Q: What does ωB97M-V//r2SCAN+rVV10 give for MoO2Cl2 adsorbed on a full inhibitor layer of methanesulfonic acid (bound by MeSO3H + OH* → CH3SO3* + H2O; 3.4 per nm²) on amorphous SiO2 with 4.1 OH per nm² (1.45 nm² cell) (remark: not checked against measurements; one patch of a glass that a learned potential made; the slab has a lower form)?
A: The adsorption energy of the intact molecule, negative when bound is -0.68 eV.